O vacancy near the SiO<sub>2</sub>/Si(001) interface (model 3), 5.6 Å into the amorphous SiO2 from interface 1 / HISS (remark: one site in one model; a metastable level in HSE06; includes a wider rearrangement of the stack; the same calculation in HSE06 missed its lab check) / transition level above valence band of Si (+2/+1): 1.35 eV
an O vacancy near the interface of HfO2/SiO2 on Si(001), 0.9 Å into the amorphous HfO2 from interface 3, the second interface of SiO2 with HfO2, at a site bonded to 2 Hf + 1 Si / HISS (remark: one site in one model; includes a wider rearrangement of the stack; its rebonding leaves an atom further out short of a bond; not converged with the cell's size; a lower structure may be missing; the same calculation in HSE06 missed its lab check) / transition level above valence band of Si (+2/0): 0.97 eV
P replacing one Si atom near the interface of the Si<sub>3</sub>N<sub>4</sub>/Si(001) stack after H addition, 1.2 Å into the Si from interface 1 / HISS (remark: one site in one model; a metastable level in HSE06; the same calculation in HSE06 missed its lab check) / transition level above valence band of Si (+2/+1): 0.62 eV / transition level above valence band of Si (+1/0): 0.11 eV
Si dangling bond (backed by two N and one O) with the Si replaced by As, near the Si<sub>2</sub>N<sub>2</sub>O/Si(001) interface, 3.4 Å into the amorphous Si2N2O from interface 2 / HISS (remark: one site in one model; one charge is only metastable; the same calculation in HSE06 missed its lab check) / transition level above valence band of Si (0/-1): 2.47 eV
O vacancy near the interface of a Hf<sub>0.5</sub>Zr<sub>0.5</sub>O<sub>2</sub> and SiO<sub>2</sub> bilayer on Si(001), Hf<sub>0.5</sub>Zr<sub>0.5</sub>O<sub>2</sub> outermost, 1.3 Å into the amorphous SiO2 from interface 4, the lower (001) face of Si against SiO2, at a site bonded to 2 Si / HISS (remark: one site in one model; one charge is only metastable; the same calculation in HSE06 missed its lab check) / transition level above valence band of Si (+2/0): -0.21 eV / transition level above valence band of Si (+1/0): -0.70 eV
regular Si-Si bond with 2 added H atoms near the Si<sub>4</sub>O<sub>5</sub>N<sub>2</sub>/Si(001) interface, 0.1 Å into the amorphous Si4O5N2 from interface 2 / hybrid DFT (HSE06) (remark: one site in one model; one charge is only metastable; the passivant doesn't stay bonded at the defect; the defect moves or rebonds away from this site; includes a wider rearrangement of the stack; this method missed its lab check) / transition level above valence band of Si (+1/0): -0.76 eV
O-vacancy center plus extra Cl in the near-interface region of the Al<sub>2</sub>O<sub>3</sub>/Si(001) structure, 0.2 Å into the amorphous Al2O3 from interface 1, the upper (001) face of Si against Al2O3 / HISS (remark: one site in one model; one charge is only metastable; the same calculation in HSE06 missed its lab check) / transition level above valence band of Si (+1/0): 1.66 eV
H_i in the interfacial region of HfO<sub>2</sub> on Si(001), 0.2 Å into the Si from interface 1, the upper (001) face of Si against HfO2, bonded to 1 O at charge +1, bonded to 2 Hf at charge -1 / HISS (remark: one site in one model; a metastable level in HSE06; its rebonding leaves an atom further out short of a bond; its depth differs with its charge; the same calculation in HSE06 missed its lab check) / transition level above valence band of Si (0/-1): 0.37 eV